First-principles data

We ran PET-MAD-S 1.6 (machine-learned potential) on Ti3MoC3N (R3m) and found that its elastic stiffness c44 is 190.1 GPa, its Hill-averaged Poisson ratio is 0.245, its longitudinal sound velocity vl (polycrystalline) is 8.914 km s⁻¹, its polycrystalline transverse sound velocity is 5.182 km s⁻¹ and its Debye temperature ΘD from the average sound velocity is 793.3 K.

When Mn3NbFe2 (P4/mmm, tetragonal) is calculated with SevenNet-0 (machine-learned potential) (remark: doubtful: it relaxed to a cell whose proportions differ from the given one's by over 8%), the elastic stiffness c44 is 81.62 GPa, the Hill-averaged Poisson ratio is 0.357, the longitudinal sound velocity vl (polycrystalline) is 5.945 km s⁻¹, the polycrystalline transverse sound velocity is 2.805 km s⁻¹ and the Debye temperature ΘD from the average sound velocity is 408.4 K.